At the DFT-r2SCAN level, La on Zr's site next to Si on Hf's site in HfZrO4 (space group Pc) (polar orthorhombic phase, Hf and Zr in alternate (001) planes, charge -1, C1 symmetry) shows a mean distance from Si to 4 O neighbours (for the defect's Si) of 1.678 Å and a net spin moment of 0 μB.